Simulation summary

O9 Sr4 V2 (space group P-3c1) by r2SCAN -> calculated density 4.66 g cm⁻³, energy above the convex hull of competing phases 233 meV/atom, atomisation energy per atom 5.68 eV/atom
In3 Tl1 (space group P4/mmm) by r2SCAN -> calculated density 8.32 g cm⁻³, energy above the convex hull of competing phases 25 meV/atom, atomisation energy per atom 2.31 eV/atom, DOS at the Fermi level 0.45 per eV per atom
Ni1 O3 Si1 (space group C2/c) by r2SCAN+U -> calculated density 4.17 g cm⁻³, energy above the convex hull of competing phases 22 meV/atom
O4 Ru1 Ta1 (space group Cmmm) by r2SCAN -> calculated density 8.47 g cm⁻³, energy above the convex hull of competing phases 114 meV/atom, atomisation energy per atom 6.41 eV/atom, DOS at the Fermi level 0.28 per eV per atom
stannite Cu2CdSiTe4 by r2SCAN+rVV10 -> calculated density 5.86 g cm⁻³, energy above the convex hull of competing phases 8 meV/atom, atomisation energy per atom 3.26 eV/atom; vs experiment: density 5.8811 g/cm³ (tetragonal, calculated from X-ray cell)
Br6 Na3 Nd1 (space group R-3) by r2SCAN+rVV10 -> calculated density 3.69 g cm⁻³, energy above the convex hull of competing phases 39 meV/atom
AsS2 (space group C2) by r2SCAN -> calculated density 3.03 g cm⁻³, energy above the convex hull of competing phases 18 meV/atom, atomisation energy per atom 3.05 eV/atom
VO2(B) by r2SCAN -> calculated density 4.07 g cm⁻³, energy above the convex hull of competing phases -11 meV/atom, atomisation energy per atom 6.07 eV/atom; vs experiment: density 4.05 g/cm³ (VO2(B)); VO2 (P21/c): cohesive energy 5.96 eV per atom (heats of formation)
Ru1 Tc1 (space group P-6m2) by r2SCAN -> calculated density 11.95 g cm⁻³, energy above the convex hull of competing phases 15 meV/atom, atomisation energy per atom 6.34 eV/atom, DOS at the Fermi level 0.83 per eV per atom
Na2ZnSnO4 (space group P2/m) by r2SCAN -> calculated density 5.35 g cm⁻³, energy above the convex hull of competing phases 32 meV/atom, atomisation energy per atom 4.10 eV/atom
Au3 O19 Ta6 V1 (space group P63/m) by r2SCAN+rVV10 -> calculated density 9.93 g cm⁻³, atomisation energy per atom 6.67 eV/atom
Ca2Bi2O2Se3 (space group C2/m) by rev-vdW-DF2 -> calculated density 6.19 g cm⁻³, energy above the convex hull of competing phases 55 meV/atom
Au9 La1 Zn3 (space group C2/m) by r2SCAN -> calculated density 14.81 g cm⁻³, energy above the convex hull of competing phases -1 meV/atom, atomisation energy per atom 3.36 eV/atom, DOS at the Fermi level 0.32 per eV per atom
N6 O1 P4 (space group Pnnm) by r2SCAN -> calculated density 2.59 g cm⁻³, energy above the convex hull of competing phases -4 meV/atom, atomisation energy per atom 4.76 eV/atom
Al4 Ca1 Cu1 (space group Cmcm) by r2SCAN -> calculated density 3.28 g cm⁻³, energy above the convex hull of competing phases 24 meV/atom, atomisation energy per atom 3.67 eV/atom, DOS at the Fermi level 0.24 per eV per atom
Ti2VTe4 (space group C2/m) by r2SCAN+rVV10 -> calculated density 6.36 g cm⁻³, energy above the convex hull of competing phases -16 meV/atom, atomisation energy per atom 4.36 eV/atom, DOS at the Fermi level 0.21 per eV per atom